DFT results

formula & symmetry & system & method & remark & result \\
\hline
AgSeO3 & - & neutral Se_{Ag} center in a sheet, supercell of 20 atoms & HSE06 & - & density of states within about 0.4 eV of the Fermi level 0.131 states/eV per atom \\
Sc4Ge3 & I-43d & In substituting for Ge, 1 in 12 & HSE06 & doubtful: the average over energy may be far from the value at the Fermi level itself, and can even change the other way & density of states within about 0.4 eV of the Fermi level 0.233 states/eV per atom \\
HfTiV2O8 & Imm2 & - & r2SCAN & - & density of states within about 0.4 eV of the Fermi level 0.253 states/eV per atom; spin polarisation near the Fermi level 99.91 %; largest spin moment on one atom 1.156 μB \\
Sc$_{4}$Co$_{3}$Ga & P4/mmm & - & r2SCAN & - & density of states within about 0.4 eV of the Fermi level 0.399 states/eV per atom; spin polarisation near the Fermi level 17.15 %; largest spin moment on one atom 1.152 μB \\
Sr$_{2}$CaZn$_{3}$Sn$_{4}$ & P$\bar{4}$m2 & neutral antisite Zn on the Sn sublattice (site 2 of 3), 30-atom host supercell & r2SCAN+rVV10 & - & density of states within about 0.4 eV of the Fermi level 0.290 states/eV per atom \\
MnFe$_{4}$Pt$_{4}$Ni & P4mm & substitutional Ru on the Fe site (site 2 of 4), 12.5% Ru doping & PBEsol & not the ground state & density of states within about 0.4 eV of the Fermi level 0.899 states/eV per atom; spin polarisation near the Fermi level -19.69 %; net spin moment of the cell 30.76 μB; largest spin moment on one atom 3.408 μB \\
Mg2Zn3Al & R-3m & neutral Mg vacancy, 24-atom cell & mTASK & - & density of states within about 0.4 eV of the Fermi level 0.264 states/eV per atom \\
Ca$_{3}$LaPt$_{8}$ & P3m1 & - & r2SCAN & - & density of states within about 0.4 eV of the Fermi level 0.541 states/eV per atom \\
Ti$_{2}$Al$_{3}$Pt$_{3}$ & Pmmn & - & BEEF-vdW & - & density of states within about 0.4 eV of the Fermi level 0.698 states/eV per atom \\
La$_{2}$RuPt$_{3}$P$_{4}$ & P$\bar{4}$m2 & neutral vacant La site, 30-atom host supercell & HSE06 & - & density of states within about 0.4 eV of the Fermi level 0.363 states/eV per atom \\
Ti$_{5}$Ru$_{4}$Cu & P4/m & - & HSE06 & - & density of states within about 0.4 eV of the Fermi level 0.427 states/eV per atom \\
Ba$_{2}$Au$_{3}$Sn$_{4}$As & P$\bar{4}$m2 & neutral antisite Au on the Sn sublattice (site 1 of 3), 30-atom host supercell & r2SCAN+SOC & - & density of states within about 0.4 eV of the Fermi level 0.416 states/eV per atom \\